DFT results

## Ti3PtO (space group I4/mcm)
DFT (r2SCAN) results
principal component of the electric field gradient at the oxygen site: 0.76 ×10²¹ V/m²
quadrupole asymmetry parameter for oxygen: 0.00
unsigned quadrupole coupling constant (QCC) of O: 0.471 MHz
frequency of the uppermost O NQR line: 0.141 MHz